First-principles data

Formula & Space group & System & Functional & Remark & Result \\
\hline
Bi5TiSi5BO21 & P1 & - & B3LYP & - & E_form -2.29 eV/atom \\
AgYTe2 & P-3m1 & - & r2SCAN+rVV10 & - & total magnetic moment per atom 0.00 μB/atom \\
orthorhombic CuGeO3 & Pmma & - & r2SCAN+U & - & shear modulus of elasticity 30 GPa; Young's modulus 76 GPa \\
NiLuEr & Pnma & (210) face, spin-restricted & r²SCAN & - & work function φ 3.48 eV \\
KMg6AlGe3O14HF & P-1 & - & r²SCAN & - & bulk modulus 66 GPa \\
Al2OTe2 & P-3m1 & - & HSE & - & calculated minimum direct band gap 3.70 eV; calculated electronic band gap Eg with SOC included 3.07 eV \\
ordered Mg2.8125Cd0.1875N2 & R3 & - & r²SCAN & - & highest hole effective mass in any crystal direction 12.21 m_e; energy separation to the next band at the valence band maximum 0.10 eV; minimum VB1–VB2 splitting over states near the VBM 0.00 eV; splitting between the spin-up and spin-down valence band maxima 0.00 eV \\
NbAc2LiO6 & P21/c & (011) face, same facet, different termination & r²SCAN & perhaps lowered by a distortion & surface energy σ 1.04 J m⁻² \\